## Ag₄O₃ in I4₁/amd
HSE06 results
N(E) within ~0.4 eV of E_F: 0.312 states/eV per atom

## Ba₄Zr₃PbO₁₂ in Im3̄m
PBEsol results
lowest zone-center optical phonon frequency (negative if imaginary): -43.39 cm-1
one-third of the trace of the high-frequency dielectric tensor: 5.044
static refractive index n(0) averaged over directions: 2.246
refractive index difference n_e − n_o: 0.000